| compound | system | functional | remark | result |
|---|---|---|---|---|
| a-InGaZnO$_{4}$ (cooled at 270 K/ps) with interstitial O | at a site where it rests at charge 0 as a peroxide ion, with O bonded to Zn at 1.94 Å, Zn at 1.98 Å, and O bonded to Zn at 1.93 Å, In at 2.15 Å, Fermi level at the conduction band minimum, against ½O2 | HISS | a learned potential made the glass; not checked against measurements, and a related check on crystals missed; one site in one model | charged-state formation energy (q = 0) 0.94 eV; charged-state formation energy (q = -2) -1.16 eV |
| PCH$_{3}$ adsorbate on Cu(111) | - | optB88-vdW//rev-vdW-DF2 | the same calculation in rev-vdW-DF2 missed its lab check | ΔE$_{f}$ (vs. CH$_{4}$(g), PH$_{3}$(g), H$_{2}$(g)) -0.25 eV |
| OH on Co/Si-terminated CoSi(100) | - | r2SCAN+rVV10//rev-vdW-DF2 | the same calculation in rev-vdW-DF2 missed its lab check; the energy of spin polarization is rev-vdW-DF2's; the slab's lower magnetic state isn't used | formation energy ΔE$_{f}$ with respect to gaseous H$_{2}$O and H$_{2}$ -0.99 eV |
| interface-adjacent As vacancy in the Al$_{2}$O$_{3}$/In$_{0.5}$Ga$_{0.5}$As(001) heterostructure with a cation-terminated In$_{0.5}$Ga$_{0.5}$As surface | 7.9 Å into the In0.5Ga0.5As from interface 2, the lower cation-terminated (001) face of In0.5Ga0.5As against Al2O3, at a site bonded to 2 Ga + 2 In, Fermi level at the VBM of In0.5Ga0.5As, against grey As | DFT-HSE06 | one site in one model; includes a wider rearrangement of the stack; not checked against measurements | ΔH$_{f}$ (q = -2) 4.73 eV |
| Ge vacancy near the interface of coherently strained Si$_{0.5}$Ge$_{0.5}$ on a Si(001) substrate | 3.5 Å into the Si0.5Ge0.5 from interface 1, at a site bonded to 2 Ge + 2 Si, Fermi level at the VBM of Si0.5Ge0.5, against Ge | DFT-r2SCAN | one site in one model; a nearby site is lower; a lower state of another sort isn't counted; not checked against measurements | ΔH$_{f}$ (q = 0) 3.09 eV |
| amorphous In$_{2}$O$_{3}$ containing one interstitial N$_{2}$ molecule | at a site beside a void where it rests at charge 0 as an N2 molecule, with N bonded to no metal, and N bonded to no metal, Fermi level at the conduction band minimum, against N2 gas | DFT-r2SCAN | a learned potential made the glass; not checked against measurements; without dispersion; one site in one model | charged-state formation energy (q = 0) 1.10 eV |
| CH$_{2}$CHCHCH$_{2}$O adsorbate on Ru(10$\bar{1}$1) | - | optB88-vdW//rev-vdW-DF2 | the same calculation in rev-vdW-DF2 missed its lab check | ΔE$_{f}$ (vs. CH$_{4}$(g), H$_{2}$O(g), H$_{2}$(g)) 2.19 eV |
| cyclo-CCCCHCH/IrAl(110) (Al/Ir termination) | - | rev-vdW-DF2 | this method missed its lab check | formation energy ΔE$_{f}$ with respect to gaseous CH$_{4}$ and H$_{2}$ 7.80 eV |
| oxygen adatom on oxygen-precovered iridium (111) (5.0 × 10¹⁴ preadsorbed atoms/cm²) | 1.61 nm² cell | RPBE//rev-vdW-DF2 | the same calculation in rev-vdW-DF2 missed its lab check on clean surfaces | formation energy ΔE$_{f}$ with respect to gaseous H$_{2}$O and H$_{2}$ 1.22 eV |
| Al(CH3CH(CH2)CH3) adsorbed on Al-terminated Al3Ta(110) | - | r2SCAN+rVV10//rev-vdW-DF2 | the same calculation in rev-vdW-DF2 missed its lab check | formation energy referenced to solid Al and gas-phase CH$_{4}$ and H$_{2}$ 2.69 eV |
| interstitial H near Si$_{3}$N$_{4}$ on polar GaN faces | 0.2 Å into the amorphous Si3N4 from interface 2, the N face, (000-1), of GaN against Si3N4, bonded to 1 N at charge +1, bonded to 1 N at charge -1, Fermi level at the VBM of GaN, against H2 molecules | DFT-HSE06 | one site in one model; not checked against measurements | ΔH$_{f}$ (q = +1) -3.28 eV |
| one F atom replacing one O atom in amorphous In-Ga-Zn oxide (In:Ga:Zn atomic ratio 1:3:6) | at an O site originally bonded to Ga at 1.87 Å, Zn at 1.97 Å, Zn at 2.05 Å, Zn at 2.05 Å, Fermi level at the conduction band minimum, against ½F2 and ½O2 | DFT-HSE06 | a learned potential made the glass; not checked against measurements; one site in one model; the ion has left its site, so it's more like an interstitial near a neutral vacancy; includes a lasting rearrangement of the glass | charged-state formation energy (q = -1) 0.83 eV |
| Ti(N(CH3)2)2 adsorbed on Al-terminated Al3Ti(110) | - | optB88-vdW//rev-vdW-DF2 | the same calculation in rev-vdW-DF2 missed its lab check | E$_{form}$ using solid Ti and CH$_{4}$, NH$_{3}$ and H$_{2}$ gases as references 1.10 eV |
| Ti(CH3)Cp adsorbed on Si-terminated TiSi(210) (axes b < c < a) | - | RPBE//rev-vdW-DF2 | the same calculation in rev-vdW-DF2 missed its lab check | formation energy referenced to solid Ti and gas-phase CH$_{4}$ and H$_{2}$ 5.80 eV |
| Mo(N(CH$_{3}$)$_{2}$) on the Mo(321) surface | - | r2SCAN+rVV10//rev-vdW-DF2 | the same calculation in rev-vdW-DF2 missed its lab check | E$_{form}$ using solid Mo and CH$_{4}$, NH$_{3}$ and H$_{2}$ gases as references 1.04 eV |
| nitrogen incorporated in place of oxygen in an amorphous In-Zn-O network (In-to-Zn ratio of 2 to 1) | at an O site originally bonded to In at 2.09 Å, In at 2.09 Å, In at 2.12 Å, Fermi level at the conduction band minimum, against ½N2 and ½O2 | DD-PBE0 | a learned potential made the glass; not checked against measurements, and a related check on crystals missed; one site in one model | charged-state formation energy (q = +1) 4.67 eV |